First-principles data

mBJ gives AlRbSiO4 in P63 an effective mass of electrons of 0.53 m₀.

SCAN predicts that K3Cl2Br in P-3m1 (under biaxial strain of +2% in the (0001) plane) has an effective mass of electrons of 0.39 m₀.

revTPSS gives Sn2HfSiO8 in Cmmm (under biaxial strain of -1.5% in the (001) plane) an effective mass of electrons of 0.28 m₀.

DFT (PBEsol) predicts that In2GaAlN4 in Pm (+1% uniaxial strain along [010]) has an effective mass of electrons of 0.10 m₀.

DFT (PBEsol) predicts that a free-standing 2D crystal of PbI2 has an effective mass of electrons of 0.25 m₀.

DFT-LDA gives SnTiPb2O6 in P4/mmm (remark: doubtful) an effective mass of electrons of 0.68 m₀.

optB88-vdW gives TiZr3O8 in Amm2 (uniaxial strain ∥ [100]: -0.5%) an effective mass of electrons of 2.38 m₀.

DFT (PBE) predicts that monoclinic HfO2 in P21/c (+3% uniaxial strain along [010]) has an effective mass of electrons of 1.14 m₀.

rev-vdW-DF2 gives 2H-MoTe2 in P63/mmc an effective mass of electrons of 0.49 m₀.

DFT (PBEsol) gives AlIn2As3 in Cc (under biaxial strain of -1% in the (010) plane) an effective mass of electrons of 0.03 m₀.

DFT (PBE) gives TiHfPb2O6 in R3m an effective mass of electrons of 1.29 m₀.

DFT (PBE) predicts that high quartz (SiO2) has an effective mass of electrons of 0.78 m₀. Experimentally, SiO2 (amorphous) has an electron mass of 0.5 m_e (film, tunnelling effective mass, thermally grown thin oxide, Fowler-Nordheim tunnelling).